First-principles data

Compound  System  Method  Remark  Second-step (Si–Ge bond scission) transition-state electronic energy relative to the reactants at infinite separation [kJ/mol]
aqueous Si-Ge scission with HF2⁻ as the etching species (SiH2(GeH3)-GeH3 cluster for SiGe)  2 additional explicit H₂O, etchant at 1 mol L⁻¹, associative reaction path  ωB97M-V/SMD//B3LYP-D4  this method missed its lab check; no saddle was found, so a constrained structure stands in for it  30.8